Simulation summary

Q: What does DFT-PBE give for Na3NbO8 in I-42m (+2% equibiaxial strain in (001))?
A: The unit-cell parameter a is 6.339 Å, the c-axis lattice parameter is 7.946 Å, the theoretical density is 3.015 g/cm^3, the mean NN distance is 1.779 Å, the shortest bond length from Na to its first coordination sphere is 2.437 Å and the distance from Na to its farthest first-shell neighbor is 2.449 Å.

Q: What does DFT (LDA) give for HgSnSTe in Amm2?
A: The cell volume per atom is 24.4 Å3/atom.

Task: estimate the DFT-PBEsol result for ordered In0.5Ga0.5As in P3m1.
Answer: cell volume per atom 25.4 Å3/atom

Q: What does DFT-PBEsol give for CaHgGeSb2 in P-6m2 (-1.6% equibiaxial strain in (0001))?
A: The calculated energy band gap is 0.00 eV.

Q: What does DFT-PBE give for WO3 in Im-3 (remark: doubtful)?
A: The conduction-band effective mass is 0.24 m0.
When WO3 (P21/c) is measured, the electron mass is 0.9 m_e (298 K, approximate value).

Q: What does DFT-PBEsol give for BaSrNiO3 in Imm2 (under an applied pressure of 3 GPa) (remark: doubtful)?
A: The DOS within ~0.2 eV of EF is 0.353 states/eV per atom and the degree of spin polarisation around EF is -22.87 %.

Q: What does PBE+D3 give for CsPbClBr2 in P4/mmm?
A: The calculated energy band gap is 1.73 eV.
In the lab, CsPbClBr2 (phase not stated) shows a band gap of 2.57 eV (polycrystal).

Q: What does vdW-DF-cx give for HfSiCSn in Pmm2?
A: The heat of formation is 0.41 eV atom⁻¹.

Q: What does DFT-HSE06 give for Pb2ZrTiO6 in I4/m?
A: The calculated minimum direct band gap is 3.607 eV.

Q: What does B3LYP give for MoSSe in P-6m2 (-0.75% equibiaxial strain in (0001))?
A: The calculated minimum direct band gap is 1.838 eV.

Task: estimate the DFT-PBE result for TiTaCAl in R3m (-1.5% [11-20] uniaxial strain).
Answer: DOS within ~0.2 eV of EF 0.322 states/eV per atom, average vF 3.609 10⁵ m/s, strain energy per atom 3.038 meV atom⁻¹ and uniaxial stress σ (positive in tension) -4.481 GPa

Q: What does r²SCAN+D3(BJ) give for Sr2AlBiO6 in Fm-3m (at 6 GPa)?
A: The conduction-band effective mass is 0.25 m0.

Q: What does DFT-PBE give for AuLiGa2 in Fm-3m (remark: without LO-TO splitting)?
A: The highest optical phonon frequency at Γ is 265 1/cm.

Q: What does DFT-PBEsol give for AuCu3Sn4 in Pmma?
A: The cell volume per atom is 19.5 Å3/atom.

Task: estimate the r²SCAN+rVV10 result for a sheet of ScTeCl (-2% uniaxial strain along a shortest lattice vector).
Answer: E_vac − E_CBM 4.94 eV

Q: What does DFT-PBE give for CdHgSnS4 in I-4?
A: The cell volume per atom is 26.8 Å3/atom.

Task: estimate the SevenNet-0 (machine-learned potential) result for MoFeCo2P2 in P-62m.
Answer: lowest optical phonon frequency at Γ (imaginary shown as negative) 37.69 1/cm

Task: estimate the DFT-PBEsol result for In4PAs2Sb in Cm.
Answer: theoretical density 5.450 g/cm^3, mean NN distance 2.616 Å, unit-cell parameter a 14.42 Å, cell length b 4.345 Å, c-axis lattice parameter 7.526 Å and interaxial angle β in the conventional cell 100.1 degrees

Q: What does SevenNet-0 (machine-learned potential) give for NaOH in Pbcm?
A: The Debye temperature derived from elastic moduli is 467.1 K.

Q: What does DFT-PBE give for TiMoCr2 in Fm-3m?
A: The heat of formation is -0.01 eV atom⁻¹.

Task: estimate the DFT-PBE result for Au6InSn in P4/mmm.
Answer: theoretical density 15.14 g/cm^3, mean NN distance 3.000 Å, unit-cell parameter a 4.264 Å, c-axis lattice parameter 8.541 Å and avg. NN distance at the Au site (12 neighbors) 3.016 Å

Q: What does PBE+SOC give for PdIn in Pm-3m?
A: The DOS within ~0.2 eV of EF is 0.380 states/eV per atom and the average vF is 9.302 10⁵ m/s.

Task: estimate the DFT-PBEsol result for K2ZrMoO6 in P4/mmm (under an applied pressure of 6 GPa).
Answer: cell volume per atom 12.7 Å3/atom

Task: estimate the DFT (LDA) result for Al3PAs2 in Imm2.
Answer: heat of formation -0.51 eV atom⁻¹